* ferroelectric orthorhombic hafnia, complex formed by Zr substituting for Hf and Ta substituting for Hf (Zr$_{\mathrm{Hf}}$–Ta$_{\mathrm{Hf}}$), charge -1, spin 1, about C1 symmetry, nucleus: O with 1 Hf at 2.01 Å, 1 Zr at 2.08 Å and 1 Ta at 2.16 Å, 2.16 Å from the atom with the most spin: HSE06 (remark: the electron may be partly the host's own) principal component of A(¹⁷O) with the smallest absolute value -0.90 MHz, ¹⁷O HFC principal value A$_{ii}$ (second largest in magnitude) 0.99 MHz, principal component of A(¹⁷O) with the largest absolute value 4.32 MHz, A$_{iso}$^core(¹⁷O) 0.41 MHz
* zinc-blende indium(III) phosphide, Li substituting for In (Li$_{\mathrm{In}}$), charge -2, Td symmetry, local vibrational mode: the 3rd highest of 3, 3-fold degenerate, in a phonon gap: r²SCAN modal KE fraction (nearby In, 2nd highest value of 3) 0.03, fraction of the mode's kinetic energy on a nearby In atom (3rd largest contribution among 3 such atoms) 0.03
* F-doped amorphous In-Zn-O (one F_O, In:Zn = 2:1), at an O site originally bonded to In at 2.05 Å, In at 2.11 Å, In at 2.13 Å: HISS (remark: a learned potential made the glass; not checked against measurements; one site in one model; includes a lasting rearrangement of the glass) Fermi level, counted upwards from the conduction band minimum, at which the ion takes two electrons and parts into a neutral O vacancy and a distant ion (charge +1) 0.58 eV
* amorphous ternary oxide containing indium and gallium in a mole ratio of 2 to 1, O atom (bonded to 3 In and 1 Ga; 2.71 Å from the defect) at an O vacancy holding one H (charge -1; as H on metal; the missing O was bonded to 2 In and 1 Ga; nearest metals Ga at 1.6 Å, In at 1.9 Å, In at 2.4 Å, In at 3.1 Å and Ga at 3.1 Å): r²SCAN (remark: not checked against measurements; a learned potential made the glass; metals trap two of the electrons, and in HSE06 such forms are almost never as stable as charge +1; without the cell's charged background, about 0.2 eV higher per unit of positive charge; with the core hole its sign may differ) ΔE$_B$(O 1s, initial state) with respect to the pristine-film O average 0.26 eV, ΔE$_B$(O 1s, initial state) with respect to the same site in the defect-free cell 0.09 eV
* elementary step CH$_3$CH$_2$OH* + Br* ⟶ CH$_3$CH$_2$O* + HBr* on Br-precovered Mo(110) at 5.3 Br per nm², 1.12 nm² cell: harmonic transition-state theory on r2SCAN+rVV10//rev-vdW-DF2 (remark: the same calculation in rev-vdW-DF2 missed its lab check on clean surfaces' barriers; the layer rearranges into a higher form than its reference, and a lower one may exist) log10 of the forward rate constant in s⁻¹ at 200 °C, per site at unit coverages 0.5, log10 of the forward rate constant in s⁻¹ at 300 °C, per site at unit coverages 2.4, log10 of the forward rate constant in s⁻¹ at 400 °C, per site at unit coverages 3.9, log10 of the reverse rate constant in s⁻¹ at 300 °C, per site at unit coverages 9.3
* sixfold-coordinated site on the α-AlF$_3$ (01$\bar{1}$2) surface, ligand transfer F* + SiCl(CH3)3 → Cl* + SiF(CH3)3, which hands Cl to a top Al atom (originally bonded to 6 F), 1.92 nm² cell: r2SCAN+rVV10 (remark: the product has a lower form) ZPE(separated products) − ZPE(separated reactants) 0.01 eV
* zinc-blende ZnSe [F$\bar{4}$3m], O interstitial defect (O$_{\mathrm{i}}$), in the growth that favours it most, with chemical potentials relative to the elements of -1.58 eV for O: r2SCAN with HSE06 band edges (remark: a lower state may be missing; not checked against measurements) ΔE$_f$(q = +1) with the Fermi energy at the VBM 1.68 eV
* 2H-MoTe$_2$ (P63/mmc) substitutionally doped with hafnium to 5.4×10²⁰ cm⁻³ (4.17% of the molybdenum sites), bulk layered crystal, periodic array of neutral dopants, at the undoped r2SCAN+rVV10 lattice, site symmetry mm2, no spin-orbit coupling: r2SCAN on r2SCAN+rVV10 geometries (remark: not checked against measurements; another form is close in energy, and other methods may prefer it; its carriers are neither clearly free nor bound; the valence band edge is ill-defined) theoretical mean energy of the minority-spin in-gap impurity band above the valence band maximum 0.21 eV, theoretical low-energy edge of the spin-minority impurity band (IB) in the forbidden gap, measured from the VB top 0.16 eV, theoretical top of the minority-spin in-gap impurity band relative to the VBM 0.27 eV, electron filling of the in-gap impurity band (minority spin) 1 %, weight of the minority-spin in-gap impurity states on the Hf site 7 %, weight of the minority-spin in-gap impurity band on the neighbors of Hf 8 %
* amorphous oxide with a metal composition of In:Ga:Zn = 3:2:1, Ga atom (bonded to 4 O; 3.78 Å from the defect) at an O vacancy holding two H (charge +2; as one H on metal and a hydroxyl; the missing O was bonded to 1 In, 1 Ga and 1 Zn; nearest metals Zn at 1.9 Å, Ga at 1.9 Å, In at 2.3 Å, Ga at 3.3 Å and In at 3.7 Å): LAK on r2SCAN geometries (remark: such values missed their lab check; a learned potential made the glass) ⁷¹Ga NMR quadrupolar coupling parameter C_Q 21.7 MHz
* c-boron nitride, complex formed by C substituting for B and C substituting for B (C$_{\mathrm{B}}$–C$_{\mathrm{B}}$), charge 0, atom: C with 3 N at 1.47 Å and 1 C at 1.53 Å, part of the defect: HSE06 ΔSCF on r2SCAN geometries (remark: such values missed their lab check) C 1s core-level shift with respect to C_N in the -1 charge state 7.88 eV
* clean Al(111), C atom (bonded to O and 2 C) of intact adsorbed hexafluoroacetylacetone (enol), coverage 0.91 per nm²: r2SCAN on r2SCAN+rVV10 geometries atoms-in-molecules (AIM) charge on C in the ground state 0.59 e, Bader charge of C with the core hole (hole charge included) -0.52 e, screening electrons gained by the adsorbate with the core hole (Bader count, which overstates charge transfer) 0.68
* the aqueous cleavage of the Si-N bond of Si(NH2)F2-N(SiH3)2 (a cluster model of silicon nitride) by two HF, 3 further explicit waters, etchant at 1 mol/L, its parts already together, associative path: ωB97M-V/C-PCM//B3LYP-D4 (remark: this method missed its lab check; no saddle was found, so a constrained structure stands in for it) G(TS1) − G(separated reactants) for Si–F formation at 25 °C 42.7 kJ/mol
* the reaction AlH3(N(CH3)3)* → AlH2(N(CH3)3)* + H* on Ru(0001) precovered with 1.3 hfac per nm², 1.59 nm² cell, hfac: hexafluoroacetylacetonate: RPBE//rev-vdW-DF2 (remark: it may split as it lands) intrinsic activation energy of the surface step, from the adsorbed reactant 0.11 eV
* aqueous conversion of [Sc(C3H3O4)(H2O)5]²⁺ (pentagonal bipyramidal, singlet, ligand bound by 2 carboxyl O, protonated at carboxyl O) to [Sc(C3H3O4)(H2O)4]²⁺ (octahedral, singlet, ligand bound by 2 carboxyl O, protonated at carboxyl O), balanced by liquid water; ligand, in any protonation state: malonate: LC-ωPBE-D3(BJ)/SMD//B3LYP-D4 with no outer waters (remark: not checked against measurements) standard-state Gibbs free energy change (25 °C) 1.0 kJ/mol
* charge-compensated Sc-doped tetragonal ZrO$_2$ (P42/nmc) with Sc on 12.5% of cation sites and vacancies on 3.12% of O sites, clamped to the polar phase's (001) plane at -2% biaxial strain, in its own lowest orientation, one quasi-random Zr28Sc4O62 cell: r2SCAN+rVV10 crystal density 5.879 g/cm3, effective polar phonon frequency 247 cm-1
* an extra Ir atom in amorphous Y2O3, charge 0, mean over cells' lowest sites: r²SCAN (remark: a learned potential made the glass) net atomic charge of Ir from Bader analysis -0.23 e, total magnetization 1 μB
* bare Pd(111), ordered monolayer of the carboxylic acid C9H18O2 (R-COOH → RCOO* + ½ H2, R = octyl), 3.81 molecules per nm², 1 per cell: BEEF-vdW on rev-vdW-DF2 geometries (remark: not checked against measurements; r2SCAN+rVV10's magnetism here may be an artefact) grafting energy per molecule from the vapour onto the ungrafted surface (favourable when negative) -0.50 eV, work function of the bare surface 5.47 eV
* amorphous Si2N2O with 1.7 NH2, 3.4 OH and 3.4 NH per nm², etch step (*O)Si(OH)3 + H2O(g) → *OH + Si(OH)4(g) (H2O breaking the last Si-O back bond; once the site has reacted with 2 H2O), at the Si that starts bonded to O at 1.62, O at 1.62, O at 1.63 and O at 1.63 Å, whose 1.62 Å bond breaks, 1.18 nm² cell: r2SCAN+rVV10 (remark: one patch of a glass that a learned potential made; one site of one small amorphous model; the surface is metastable, as it has a lower form) ZPE correction to E$_a$ (adsorbed state → TS) -0.06 eV, zero-point energy difference, transition state minus isolated reactants 0.05 eV, change in zero-point energy upon adsorption, before reaction 0.11 eV
* rutile GeO2 [P42/mnm], Si on Ge's site next to a vacancy of O, charge +1, spin 1/2, about C2v symmetry, nucleus: Si with 5 O at 1.67 to 1.76 Å, part of the defect, 3.76 Å from the atom with the most spin: HSE06 (remark: this charge is never the stable one) spin density integrated over the atom's Voronoi cell 0.030 electrons, p-projected spin magnetization within the atom's PAW sphere 0.001 electrons, integrated d spin density inside the atomic PAW sphere 0.001 electrons
* 4H-silicon carbide, Co interstitial defect (Co$_{\mathrm{i}}$), 4H polytype, charge -1, atom: C with 4 Si at 1.81 to 1.95 Å and 1 Co at 2.02 Å, 2.0 Å from the defect: r2SCAN ΔSCF (remark: such values missed their lab check) C 1s XPS chemical shift vs. the equivalent site in the defect-free crystal -0.36 eV, C 1s binding energy minus its site-averaged value in the defect-free lattice -0.38 eV, C 1s BE shift due to initial-state effects, relative to the same lattice site in the pristine bulk -0.19 eV, final-state relaxation contribution to the C 1s BE shift from the perfect-lattice value at the same site -0.17 eV
* tungsten semicarbide [P$\bar{3}$1m], Nb diffusing by the vacancy mechanism, on W's site, paired with a vacancy of W: PBEsol on r2SCAN geometries (remark: the same calculation in r2SCAN missed its lab check) diffusion activation energy at constant vacancy concentration 3.11 eV
* alpha-aluminum oxide, complex formed by a vacant O site and F substituting for O (Va$_{\mathrm{O}}$–F$_{\mathrm{O}}$), net spin 0 μB at charge +3 and 1 μB at charge +2, in a metastable form at charge +2: DD-r2SCAN (remark: the pair isn't bound at some charges; such values missed their lab check) Franck–Condon energy E$_{FC}$ in final charge state +3, from the ground-state geometry of initial charge state +2 1.82 eV, S (q = +3, from the q = +2 geometry) 31, effective mode energy in charge state +3, one-dimensional +3/+2 configuration coordinate 53 meV, Franck–Condon energy E$_{FC}$ in final charge state +2, from the ground-state geometry of initial charge state +3 1.75 eV, S (q = +2, from the q = +3 geometry) 30, effective mode energy in charge state +2, one-dimensional +3/+2 configuration coordinate 52 meV
* clean Ir(111), I atom (bonded to Ti, and to 3 Ir of the surface) of intact adsorbed TiI4, coverage 0.98 per nm²: r2SCAN+rVV10 (remark: partly dissociated, with a bond stretched by over 18%; at best metastable, as a reacted form is lower) d(I–Ti) 2.98 Å, min. I-Ir bond length (to surface) 2.76 Å, max. I-Ir bond length (adsorbate-substrate) 3.07 Å, height above the topmost non-hydrogen atom of the adsorbate-free surface 2.4 Å
* amorphous Hf2Si2O5N2, reaction Hf-N + H2 → Hf-H + H-N of one molecule with one Hf-N bond, at one 2.05 Å bond picked for a low transition state, with the attacked Hf bonded to 4 O and 1 N, and the leaving N to 1 Si and 2 Hf at angles of 99° and 122° to the bond, with the molecule beside it, before it reacts: r2SCAN+rVV10 (remark: a learned potential made the glass) attacked-Hf Bader charge 2.60 e, atoms-in-molecules (AIM) net charge of the leaving nitrogen -1.94 e, q$_{Bader}$(attacking H of the molecule) -0.09 e, Bader charge of the transferred hydrogen 0.08 e